Calculated properties

r²SCAN predicts that Ba2Ge3 in Cmcm has a real part ε_1 of the complex permittivity for 633 nm light of 4.6 and an imaginary permittivity ε″ at 633 nm of 9.9.